DFT results

gas-phase EI fragmentation pathway CFBr + e⁻ → CBr + F⁺ + 2e⁻ by PBE0-D3(BJ)//ωB97X-D3(BJ) => thermochemical threshold E_th(0 K) 22.37 eV
gaseous In(C7H13N2)(Me)2 (C7H13N2 has SMILES CN=C(C)C=C(C)[N-]C), from the crystal with space group P21212, hypothetical packing copied from the Al analogue by rev-vdW-DF2 => electric dipole moment 1.67 D, d_avg(In–N) 2.205 Å, d_avg(In–C) 2.180 Å
Si₀.₅Ge₀.₅(100)-(2×1):H surface (initially one H per dimer atom) with HF added at a coverage of 2.4 nm⁻², recoil ejection of GeH2 from the surface, kick along the outward normal to the group GeH2 as a whole, which has 1 Ge-Si and 1 Ge-Ge bonds to the surface and whose Ge lies 2.98 Å below the highest atom, 1.22 nm² cell at 0 K, one trajectory after a recoil of 5.64 eV by r²SCAN molecular dynamics => largest substrate-atom displacement u_max at the instant the emitted GeH₂ gets clear 0.52 Å
MoF6 adsorbed on Mo(110) by rev-vdW-DF2 (remark: an adsorbed state has a lower form, perhaps behind a barrier) => adsorption-induced change in zero-point energy -0.03 eV, net atoms-in-molecules (AIM) charge of the adsorbate -1.45 e, work function change upon adsorption at one adsorbate per 1.12 nm² 0.84 eV, maximum harmonic vibrational wavenumber of the adsorbate 667 1/cm
beta-gallium oxide in C2/m, Nᵢ, total magnetic moment 0 μB for q = +3 and 1 μB for q = +2, metastable configuration at q = +3 by HISS (remark: the same atoms are lower as another defect; such values missed their lab check) => relaxation energy in charge state +3, from the equilibrium geometry of charge state +2 1.68 eV, dimensionless Huang–Rhys coupling constant S for the defect relaxing in charge state +3 from its charge +2 geometry 41, ħω_eff, charge state q = +3, along the +3/+2 configuration coordinate 37 meV, relaxation energy in charge state +2, from the equilibrium geometry of charge state +3 1.80 eV, dimensionless Huang–Rhys coupling constant S for the defect relaxing in charge state +2 from its charge +3 geometry 41, ħω_eff, charge state q = +2, along the +3/+2 configuration coordinate 40 meV
amorphous InGaZnO4 of low density (5.24 g/cm³), Ga atom (neighbours O at 1.80, 1.85, 1.87 and 1.99 Å; nearest metal Zn at 2.86 Å; 2.53 Å from the defect) at an O vacancy (charge +2; the missing O was bonded to 1 In, 1 Ga and 1 Zn; nearest metals In at 1.8 Å, Zn at 2.1 Å, Ga at 2.5 Å, Zn at 2.8 Å and Zn at 3.1 Å) by LAK ΔSCF on r²SCAN geometries (remark: not checked against measurements; a learned potential made the glass; includes a lasting rearrangement of the glass; without the cell's charged background, about 0.2 eV higher per unit of positive charge) => Ga 2p core-level binding energy shift relative to the Ga average in the defect-free film 0.52 eV
WF₆/In₀.₅Ga₀.₅As(110), clean surface, non-dissociative adsorption, θ = 0.69 nm⁻² by ωB97M-V//r²SCAN+rVV10 (remark: the same calculation in r2SCAN+rVV10 missed its lab check; the alloy is an ordered stand-in) => energy of adsorption, negative when adsorption is favorable -0.67 eV
bare (0001) face of ruthenium, reaction Ru(EtCp)2 → C14H17Ru* + H* (by C-H scission; Ru(EtCp)2 = bis(ethylcyclopentadienyl)ruthenium) at a full inhibitor layer of butylamine (bound by BuNH2 → C4H10N* + ½ H2; 2.5 per nm²), less one molecule per cell,, 1.57 nm² surface unit cell by r²SCAN+rVV10 (remark: an unconfirmed saddle; the inhibitors move aside, over an unknown barrier) => length of the reacting C–H bond in the transition-state structure 1.43 Å, length of the reacting H–Ru bond in the transition-state structure 1.70 Å, length of the reacting C–Ru bond in the transition-state structure 2.10 Å
amorphous SiO₂ with 4.1 OH groups/nm², O atom (in a molecule with no bond to the surface; bonded to H and C; donating an H bond to O) of intact adsorbed acetic acid, adsorbate coverage of 0.69 per nm² by r²SCAN ΔSCF on r²SCAN+rVV10 geometries (remark: not checked against measurements; one small patch, and a learned potential made the glass; the surface is metastable, as it has a lower form) => ΔBE(O 1s) vs. O bonded to H and C in AcOH(g) -0.45 eV, initial-state part of the O 1s shift (relative to O bonded to H and C in gaseous AcOH) 0.60 eV, final-state (screening) part of the O 1s shift (relative to O bonded to H and C in gaseous AcOH) -1.05 eV
4H-silicon carbide, Ti_Si, 4H polytype, charge -1, spin 1/2, on the quasi-cubic site of Si, about C1 symmetry, nucleus: Ti with 4 C at 2.02 to 2.12 Å, part of the defect and with the most spin by hybrid DFT (HSE06) (remark: transition-metal guests' couplings missed their lab check; not fully relaxed; sensitive to the k-mesh; much of the isotropic part may be the PAW potential's error; the orbital term is left out, and may be large) => isotropic part of the ⁴⁷Ti hyperfine tensor 28.9 MHz
addition of neutral HF to [SbF(OH)₂(H₂O)] yielding [SbF₂(OH)(H₂O)₂] in aqueous medium by ωB97M-V/SMD//B3LYP-D4 with 12 explicit outer waters (remark: not checked against measurements, and ωB97M-V/SMD's mean absolute error on binding constants is 1.8 log units; a structure keeps a stray imaginary mode) => common logarithm of the reaction equilibrium constant at 25 °C 3.9, ΔG°_rxn(25 °C) -22.4 kJ mol⁻¹
the Σ5 (310)[001] symmetric tilt grain boundary in fcc Ag, pulled along its normal at 0 K with the lateral lattice held, 40-site bicrystal 4.1 Å across at its narrowest with boundaries 13 Å apart, 450 eV cutoff by RPBE (remark: not checked against measurements; usually a few % past an instability) => σ_ideal (peak normal tensile stress) 6.0 GPa
clean MgO(100), surface O atom (bonded to H and 5 Mg; donating 2 H bonds to O; 0.2 Å above the adsorbate-free surface's top heavy atom) beside reacted acetylacetone (enol) (split into C5H7O2 (on Mg) and H (on O)), adsorbate coverage of 0.71 per nm² by PBEsol ΔSCF on r²SCAN+rVV10 geometries (remark: other products may be lower) => O 1s XPS peak position on a binding-energy scale zeroed at the adsorbate-free surface's vacuum level and calibrated with one measured line 536.23 eV, O 1s relative binding energy (substrate line set to zero) 2.19 eV
the gas-phase protolysis MoO2Cl2 + HI → MoO2ClI + HCl by ωB97M-V//ωB97X-D3(BJ) (remark: this method missed its lab check on transition metals' reaction enthalpies) => enthalpy change of the reaction at 298 K 2.2 kJ mol⁻¹, Gibbs free energy of reaction at 100 °C and 1 bar 0.7 kJ mol⁻¹, Gibbs free energy of reaction at 200 °C and 1 bar 0.4 kJ mol⁻¹, Gibbs free energy of reaction at 300 °C and 1 bar 0.1 kJ mol⁻¹, Gibbs free energy of reaction at 400 °C and 1 bar -0.2 kJ mol⁻¹
gaseous AsMe2(SMe), name: (methanethiolato)dimethylarsine by CCSD(T)//ωB97X-D3(BJ) (remark: not checked against measurements) => vertical ionization energy 8.53 eV, adiabatic ionisation energy 7.99 eV
reaction NiCp2(g) + 3 SiH2Cl2(g) → NiSi(s) + 2 SiCl2(g) + 5 C2H2(g) + 2 H2(g) + 2 HCl(g) by r²SCAN+rVV10//rev-vdW-DF2 (remark: this method missed its lab check, putting depositions too far uphill) => ΔE_elec of reaction 14.50 eV, Gibbs free energy change at 200 °C for gaseous reactants and products each at 1 bar 8.82 eV, Gibbs free energy change at 300 °C for gaseous reactants and products each at 1 bar 7.76 eV, Gibbs free energy change at 400 °C for gaseous reactants and products each at 1 bar 6.70 eV
wurtzite AlN in P63mc, P on Al's site, charge +2, no free-carrier scattering, 1e20 defects/cm³, 300 K, relaxation-time approximation by PBEsol (partly with r²SCAN force constants) + T-matrix and Boltzmann transport (remark: the same calculation in r2SCAN missed its lab check on dopants that give free carriers; the defect's scattering is probably a little low) => frequency at which the cumulative κ_L reaches 50% of its total 4.2 THz, MFP below which phonons contribute 50% of the lattice thermal conductivity 390 nm
dissociative electron ionisation of an isolated YH₂(NH₂) molecule into YH₂⁺, neutral NH₂ and 2 outgoing electrons by CCSD(T)//ωB97X-D3(BJ) (remark: not checked against measurements) => thermochemical threshold E_th(0 K) 10.61 eV
clean TiN(100), tricarbonyl(trimethylenemethane)ruthenium adsorbed on a full inhibitor layer of benzenethiol (bound by PhSH → C6H5S* + ½ H2; 2.8 per nm²), less one molecule per cell,, 1.78 nm² surface unit cell by transition-state theory on optB88-vdW//r²SCAN+rVV10 (remark: not checked against measurements; its electronic state is in doubt; with estimated vibrations) => activation energy for molecular desorption from the Arrhenius equation at 250 °C 1.16 eV, log10(k_des/s⁻¹) for molecular desorption at 150 °C 5.6, log10(k_des/s⁻¹) for molecular desorption at 250 °C 8.2, log10(k_des/s⁻¹) for molecular desorption at 350 °C 10.0
gas-phase bond fission of GaFBr yielding GaF + Br by ωB97M-V//ωB97X-D3(BJ) (remark: not checked against measurements) => bond strength (BDE, 0 K) 1.20 eV
Cu substituting for Ru at the Σ3 (111)[11̄0] symmetric tilt grain boundary in RuAl with the CsCl structure, replacing ruthenium 2.6 Å from the grain-boundary plane, one solute atom for every 0.62 nm² by DFT (r2SCAN) (remark: not checked against measurements) => segregation energy relative to a substitutional site in bulk RuAl (negative = favorable segregation) 0.20 eV
adsorbate-free Ir (111) facet, N atom (bonded to 2 N, and to Ir of the surface) of intact adsorbed benzotriazole, adsorbate coverage of 0.98 per nm² by r²SCAN ΔSCF on r²SCAN+rVV10 geometries (remark: its lab check passed, but had no case like this) => N 1s core-level binding energy relative to E_F (calibrated against one experimental peak) 399.22 eV
theta-alumina, N_O, charge 0, spin 1/2, on the O site with 3 Al at a mean 1.79 Å, about Cs symmetry, nucleus: O with 3 Al at 1.75 to 1.87 Å, 2.85 Å from the atom with the most spin, mean of 2 alike by PBEsol on HSE06 geometries => isotropic part of the ¹⁷O hyperfine tensor -1.15 MHz, ¹⁷O anisotropic hfi parameter (A∥ − a)/2 -2.74 MHz, quadrupolar coupling constant χ of oxygen-17 2.69 MHz, net unpaired spin inside the atomic Voronoi polyhedron 0.015 electrons
gas-phase reaction TaCl4(OtBu) → TaCl4 + OtBu by r²SCAN-D4//PBE0-D3(BJ) (remark: not checked against measurements) => bond dissociation enthalpy (BDE) at 298 K 395.5 kJ mol⁻¹